Computed values

r2SCAN+rVV10 gives sudburyite (PdSb) (space group P63/mmc) (face: (0 0 1), rich: Sb) a γ_(001) (most stable termination, Sb-rich limit) of 0.74 J/m² and a work function Φ of the lowest-energy (001) surface termination at the Sb-rich limit of 4.79 eV.